compound & case & theory & remark & result \\
\hline
MeSO3H adsorbed on 4H-SiC(0001), with one OH on each top Si atom & coverage 1.02 per nm², intact & r2SCAN+rVV10 & an idealized termination & shortest H-bond length, O-H···O, measured from the adsorbate's H to the acceptor O 1.59 Å; largest Δd(O-H) on adsorption 0.040 Å; largest Δd(S-O) on adsorption -0.034 Å \\
acetic acid adsorbed on hydroxylated α-Al2O3(0001), with 15.3 bridging OH per nm² & coverage 0.73 per nm², intact & r2SCAN+rVV10 & - & shortest H-bond length, O-H···O, measured from the adsorbate's H to the acceptor O 1.46 Å; largest Δd(O-H) on adsorption 0.082 Å; largest Δd(C-O) on adsorption -0.044 Å; largest C-C bond length change, adsorbed minus free molecule 0.004 Å \\
HF on the α-cristobalite SiO₂(101) facet with 4.9 Si–H bonds per nm² & adsorbed as the whole molecule, 0.61 per square nanometre & r2SCAN+rVV10 & - & min. d(H···O), H-bond with the adsorbed molecule's F-H as the donor 1.82 Å; largest Δd(F-H) on adsorption 0.015 Å \\
acetylacetone (enol) adsorbed on hydroxylated wurtzite ZnO(10-10), with 3.0 terminal OH, 3.0 bridging OH and 3.0 H2O per nm² & coverage 0.75 per nm², intact & r2SCAN+rVV10 & at best metastable, as a reacted form is lower in r2SCAN+rVV10 & shortest O-H···O hydrogen bond length, from surface H to acceptor O 1.92 Å; largest Δd(O-H) on adsorption -0.013 Å \\
HF on the Si(100)-(2×1):F surface, one F on every dimer atom & adsorbed as the whole molecule, 0.85 per square nanometre & r2SCAN+rVV10 & - & shortest H-bond length, F-H···F, measured from the adsorbate's H to the acceptor F 1.93 Å; largest Δd(F-H) on adsorption 0.011 Å \\
OH adsorbed on β-Si3N4(0001) with 6.0 OH and 6.0 NH per nm² & adsorbed as the whole molecule, 0.67 per square nanometre & r2SCAN+rVV10 & a self-trapped state could be lower; the gap nearly closes, so it's sensitive to the cell and method; the surface is metastable, as it has a lower form; at best metastable, as a reacted form is lower in r2SCAN+rVV10 & shortest O-H···O hydrogen bond length, from surface H to acceptor O 1.48 Å; largest Δd(O-H) on adsorption -0.011 Å \\
SF₄ adsorbed on the hydroxylated anatase TiO₂ (001) surface (4.7 terminal OH nm⁻²) & adsorbed as the whole molecule, 0.78 per square nanometre & r2SCAN+rVV10 & the real surface's reconstruction is left out; at best metastable, as a reacted form is lower in r2SCAN+rVV10 & smallest H-acceptor separation among surface-donated O-H···F hydrogen bonds 1.96 Å; largest Δd(S-F) on adsorption 0.063 Å \\
NH3 adsorbed on AlN(10-10), with one NH2 on each top Al and one H on each top N & coverage 1.08 per nm², intact & r2SCAN+rVV10 & - & shortest H-bond length, N-H···N, measured from the adsorbate's H to the acceptor N 2.23 Å; largest Δd(N-H) on adsorption 0.008 Å \\
SiH3(NMe2) adsorbed on amorphous Si2N2O with 1.7 NH2, 3.4 OH and 3.4 NH per nm² & coverage 0.85 per nm², intact & r2SCAN+rVV10 & one small patch, and a learned potential made the glass; the surface is metastable, as it has a lower form & shortest N-H···N hydrogen bond length, from surface H to acceptor N 2.03 Å; largest Δd(Si-N) on adsorption 0.015 Å; largest Δd(C-N) on adsorption 0.011 Å \\
MeCHO adsorbed on TiN(111), with a full layer of O in the places of the next N, and H on one O in three & coverage 1.08 per nm², intact & r2SCAN+rVV10 & an idealized termination & shortest O-H···O hydrogen bond length, from surface H to acceptor O 1.70 Å; largest Δd(C-O) on adsorption 0.014 Å; largest Δd(C-H) on adsorption -0.008 Å; largest C-C bond length change, adsorbed minus free molecule -0.007 Å \\
EtSH adsorbed on GaN(0001), with NH2 on three in four of the top Ga atoms and NH3 on the rest & adsorbed as the whole molecule, 0.95 per square nanometre & r2SCAN+rVV10 & the slab has an unscreened polarization field & min. d(H···N), H-bond with the adsorbed molecule's S-H as the donor 2.35 Å \\
HCl on Si₀.₅Ge₀.₅(100) whose Si–Ge dimers carry OH on Si and H on Ge, alternating sides along the row & adsorbed as the whole molecule, 0.82 per square nanometre & r2SCAN+rVV10 & one random arrangement of the alloy & min. d(H···O), H-bond with the adsorbed molecule's Cl-H as the donor 1.67 Å; largest Δd(Cl-H) on adsorption 0.049 Å \\